Simulation summary

With HSE06+D3(BJ), we obtain for HfSeTe [Cm, monoclinic] a DOS near EF (about ±0.4 eV) of 0.109 states/eV per atom. With PBEsol, we obtain for neutral Liᵢ in Te-I (27-atom simulation cell) a computed gap between the highest occupied and lowest unoccupied levels of 0.000 eV. Calculations on the (101̄0) Hf₃RhCo₂Al₃ surface [P6̄2m, hexagonal] (5.9 Å thick layer) with SevenNet-0 (machine-learned potential) yield a surface energy γ of 1.82 J m⁻². Calculations on Rh(Co) in TlCoB₂O₆ [R3̄, rhombohedral] (substitution level 1/4) with r2SCAN yield a cell parameter a of 4.720 Å, a c lattice constant of 15.14 Å, a mean distance between the dopant and its 6 nearest neighbours of 2.012 Å and a relative change in volume per atom of 1.962 %. Calculations on Fe substituting for Ta in 2H-TaSe2 [P63/mmc] (1 in 8) with optB88-vdW yield a DOS near EF (about ±0.4 eV) of 0.515 states/eV per atom, a near-EF spin polarization of -0.48 %, a net μ_spin per cell of 0.662 Bohr magnetons and a maximum site-projected spin moment of 0.143 Bohr magnetons. With r2SCAN, we obtain for neutral Heᵢ in Cu₃GeTe₄ [I4̄2m, tetragonal] (32-atom simulation cell) a DOS near EF (about ±0.4 eV) of 0.414 states/eV per atom. Calculations on C(N) in RaHN [I4mm, tetragonal] (substitution level 1/8) with HSE06 yield a computed gap between the highest occupied and lowest unoccupied levels of 0.000 eV, a net μ_spin per cell of 1 Bohr magnetons and a maximum site-projected spin moment of 0.403 Bohr magnetons. Calculations on HfTiV₃Mo₂ [C2/m, monoclinic] with PET-MAD-S 1.6 (machine-learned potential) yield a polycrystalline transverse sound velocity of 1.871 km/s and a Debye temperature from elastic wave velocities of 252.4 K. With RS-DDH, we obtain for F substituting for O (site 4 of 8) in HfTiGe2O8 [Cm] (1 in 24) a computed widest DOS gap near the Fermi level EF of 3.020 eV, a computed gap between the highest occupied and lowest unoccupied levels of 2.438 eV, a net μ_spin per cell of 1 Bohr magnetons and a maximum site-projected spin moment of 0.717 Bohr magnetons. With PBEsol, we obtain for Zn₄SiGeSe₈ [I4̄, tetragonal] a V/N of 22.7 Å3/atom. Calculations on the (100) surface of NbW2Mo4 [Fmmm] (7.9 Å film) with r2SCAN yield a DOS near EF (about ±0.2 eV) of 0.855 states/eV per atom. With BLYP, we obtain for the (001) TiPd₈ surface [I4/mmm, tetragonal] (5.8 Å thick layer) a work function of 4.44 eV. With HISS, we obtain for neutral Va(Rh) in V₂RhC [P6₃/mmc, hexagonal] (32-atom simulation cell) a DOS near EF (about ±0.4 eV) of 0.482 states/eV per atom. Calculations on U₂CoPtSn [Pmc2₁, orthorhombic] with r2SCAN+SOC (remark: doubtful: it includes the strain energy of another functional's geometry) yield a mixing enthalpy with respect to P4/mbm U₂Co₂Sn and P4/mbm U₂Pt₂Sn of 43.00 meV atom⁻¹. Calculations on neutral v(Sc) in LaScGa₂ [P4/mmm, tetragonal] (32-atom simulation cell) with r2SCAN+SOC yield a DOS near EF (about ±0.4 eV) of 0.637 states/eV per atom. Calculations on a neutral S vacancy (site 3 of 3) in In8Te2Se3S3 [Pm] (32-atom cell) with LDA yield a computed widest DOS gap near the Fermi level EF of 0.252 eV and a computed gap between the highest occupied and lowest unoccupied levels of 0.252 eV.